We ran HISS on Ga5Ge(010) [Cmmm] (film thickness 6.0 Å) and found that its work function is 4.66 eV.